When alpha-Ge(001) (H-capped slab of thickness 10.1 Å) is calculated with DFT-PBEsol, the surface formation energy with respect to the bulk and H<sub>2</sub> molecules is 0.605 J m⁻².
When 4H-SiC(10-10) (H-capped slab of thickness 10.7 Å) is calculated with WC (remark: doubtful: it includes the strain energy of another functional's geometry), the surface formation energy with respect to the bulk and H<sub>2</sub> molecules is -0.006 J m⁻².